Cs2CdPbF6 (Fm-3m) (superlattice with 1/1 periodicity) was studied in PBE, where its hole conductivity effective mass (directional harmonic mean) equals 0.858 m_0.

ScVSi2 (Pmn21) was studied in PET-OMAD-S (machine-learned potential), where its formation energy per atom equals -0.7 eV per atom.

Within PBE, Zr2TaTiSi4 (Pm) (superlattice with 2/2 periodicity) is found to have a crystal density of 6.622 g/cm3, a mean nearest-neighbour (NN) spacing of 2.549 Å, a unit-cell parameter a of 6.762 Å, a unit cell dimension b of 3.749 Å, a unit cell dimension c of 10.36 Å and an interaxial angle β in the conventional cell of 90.03 °.

Within RPBE, CsSnICl2 (P4/mmm) (remark: doubtful: it includes the strain energy of another functional's geometry) is found to have a formation energy per atom of -1.5 eV per atom.

Within PBE, Zr2MoWN4 (P-6m2) (superlattice with 2/2 periodicity) is found to have a formation energy per atom of -0.8 eV per atom.

ordered Hf0.5Zr0.5Cl4 (P2) (superlattice with 1/1 periodicity) was studied in r²SCAN+D3(BJ), where its crystal density equals 3.396 g/cm3, its mean nearest-neighbour (NN) spacing equals 2.380 Å, its unit-cell parameter a equals 6.195 Å, its unit cell dimension b equals 7.332 Å, its unit cell dimension c equals 6.299 Å and its interaxial angle β in the conventional cell equals 109.0 °.

MoSTe (R3m) was studied in PET-OMat-S+D3(BJ) (machine-learned potential), where its V/N equals 20 Å³ per atom.

A 2D slab of GeBi2Te4 (bilayer, parallel stacking, Te above subsurface Te) was studied in rev-vdW-DF2, where its interlayer binding energy E_b of the two sheets equals 0.330 J/m².

Within LDA, a sheet of CdBr2 (two layers, turned 180°, Br over Br) is found to have a calculated energy gap of 3.0 eV.

Within LDA, Hf2S2TeSe (P3m1) (1 + 1 superlattice) (remark: doubtful) is found to have a N(E) within ~0.4 eV of E_F of 0.187 states/eV per atom.

A sheet of PtSe2 was studied in WC, where its IP equals 5.7 eV.

Within PBE+D3(BJ), a 2D slab of VTeSe (2L, parallel, top-layer Se over bottom-layer Te) (remark: doubtful) is found to have a work function φ of 4.8 eV.

CdZnSeS (P-4m2) (superlattice with 2/2 periodicity) was studied in PBE, where its CBM effective mass equals 0.10 m_0.

Within PBE, ordered In0.5Ga0.5Sb (P-4m2) (superlattice with 3/3 periodicity) is found to have a V/N of 33 Å³ per atom.

Ga2AlBN2As2 (Pm) (superlattice with 1/1 periodicity) was studied in PBEsol, where its crystal density equals 5.069 g/cm3, its mean nearest-neighbour (NN) spacing equals 1.887 Å, its unit-cell parameter a equals 5.665 Å, its unit cell dimension b equals 3.366 Å, its unit cell dimension c equals 6.100 Å and its interaxial angle β in the conventional cell equals 90.25 °.

ordered Sc0.5In0.5N (P3m1) (superlattice with 2/2 periodicity) was studied in PBEsol (remark: doubtful), where its unit cell dimension c equals 10.59 Å.